Ni8Ge2As (space group Immm)
functional: DFT-r2SCAN
states at the Fermi level: 0.50 per eV per atom